{"formula": "sapphire (alumina)", "case": "C-H pair (C_O–H_i), in the q = +1 charge state", "xc": "DFT (r2SCAN)", "remark": "such values missed their lab check, which had only other elements", "initial-state Al 2p binding-energy shift from the perfect crystal (one atom 4.6 Å from the defect's centre) [eV]": 0.55}
{"formula": "wurtzite AlN", "sg": "P63mc", "case": "Ge on Al's site, charge -1", "xc": "DFT (r2SCAN)", "remark": "such values missed their lab check, which had only other elements", "initial-state Al 2p binding-energy shift from the perfect crystal (mean over 3 atoms 3.1 Å from the defect's centre, the lower in value of 2 sorts there) [eV]": -0.67, "initial-state Al 2p binding-energy shift from the perfect crystal (mean over 6 atoms 3.1 Å from the defect's centre, the higher in value of 2 sorts there) [eV]": -0.31, "initial-state Al 2p binding-energy shift from the perfect crystal (mean over 2 atoms 3.2 Å from the defect's centre) [eV]": -0.49, "initial-state Al 2p binding-energy shift from the perfect crystal (one atom 4.7 Å from the defect's centre) [eV]": -0.63}